DFT results

[PBE0-D3(BJ)] the gas-phase reaction GeMe3(OAc) → GeMe3 + OAc (remark: not checked against measurements): bond dissociation enthalpy at 298 K = 410.7 kJ/mol, entropy change of the reaction at 298 K and 1 bar = 186 J/(mol K)